First-principles data

cubic Ba4CaTa3O12 [Im-3m], C_O (next to 1 Ta), 8.33% C doping
functional: HSE12s
electronic density of states near the Fermi level (within about 0.4 eV): 0.125 states/eV per atom

triclinic Ge6STe5 [P1], P_Te (site 4 of 5), sublattice concentration 1/10
functional: r²SCAN+SOC
remark: doubtful: it includes the strain energy of another functional's geometry
substitutional energy: 0.6 eV

tetragonal ordered Ge0.375Si0.625 [P-4m2], H_i^{×}, simulation box of 32 atoms
functional: DFT (PBEsol)
remark: doubtful
cell spin magnetic moment: 0.255 μB
maximum local spin moment: 0.037 μB

Sc5GeS5, thin (100)-oriented layer, ca. 11 Å thick, in the ordered crystal's own setting
functional: DFT (PBEsol)
electronic density of states near the Fermi level (within about 0.2 eV): 0.340 states/eV per atom

rhombohedral In3Ga4As7 [R3], V_In^{×}, 28-site supercell, all Δμ = 0 relative to the elemental phases
functional: PET-OMat-S+D3(BJ) (machine-learned potential)
E_form: 2.9 eV

orthorhombic ZrSnS4 [Pmc21]
functional: HISS
calculated bandgap: 1.5 eV

hexagonal TiW2NbSe8 [P-6m2], Nb_W^{×}, 36-site supercell, all Δμ = 0 relative to the elemental phases
functional: DFT-LDA
remark: doubtful: it includes the strain energy of another functional's geometry
E_form: -1.0 eV

hexagonal Cu6ZnGa [P-6m2], Si_Ga, sublattice concentration 1/6
functional: BEEF-vdW
electronic density of states near the Fermi level (within about 0.4 eV): 0.289 states/eV per atom

monoclinic In6GaTe4Se3 [Cm], S_Se (site 3 of 3), sublattice concentration 1/9
functional: r2SCAN meta-GGA
electronic density of states near the Fermi level (within about 0.4 eV): 0.388 states/eV per atom

orthorhombic ordered YAs0.75Sb0.25 [Cmmm], Ge_Sb, sublattice concentration 1/4
functional: r2SCAN meta-GGA
electronic density of states near the Fermi level (within about 0.4 eV): 0.181 states/eV per atom

monoclinic Li4NbSnF12 [C2/m]
functional: PET-MAD-S 1.6 (machine-learned potential)
B0: 63 GPa

rhombohedral ZrSn2Se6 [R-3], two-dimensional (2D) nanosheet, 1 layer thick
functional: rVV10
cleavage energy Ecl: 0.4 J m⁻²

WRu5, thin (10-10)-oriented layer, approximately 8 Å in thickness, {11-20}-oriented with respect to the parent hexagonal axes
functional: DFT (PBEsol)
unit-cell edge length a: 4.281 Å
lattice constant b: 4.709 Å
average distance from each atom to its closest neighbor: 2.619 Å
thickness excluding van der Waals radii: 6.657 Å

β-zinc pyrovanadate
functional: LC-ωPBE
calculated bandgap: 8.6 eV

trigonal ScZnIn [P31m], Mg_Zn (next to 3 In and 6 Sc), sublattice concentration 1/9
functional: HSE06 hybrid DFT
substitutional energy: 0.5 eV

cubic Cs2KRhF6 [Fm-3m], (110) face, 12.7 Å thick film
functional: HSE06 hybrid DFT
surface energy: 0.3 J m⁻²